crystal  symmetry  case  theory  defect formation energy [eV]
InAl4N5  Imm2  neutral Al interstitial, 50-atom cell, from the pure elements  PBEsol  4.75